DFT results

[Boltzmann equation in r²SCAN, with Y's mass set to 175] LaY(BO3)2 (space group P2_1/c), temperature: 300, mass of: Y, mass: 175.0: free path beyond which half of the heat is carried at 300 K by the Boltzmann equation in r2SCAN, with one element's mass changed = 6.5 nm, lattice thermal conductivity along a at 300 K by the Boltzmann equation in r2SCAN, with one element's mass changed = 1.62 W/(m K), lattice thermal conductivity along b at 300 K by the Boltzmann equation in r2SCAN, with one element's mass changed = 1.56 W/(m K), lattice thermal conductivity along c at 300 K by the Boltzmann equation in r2SCAN, with one element's mass changed = 1.38 W/(m K)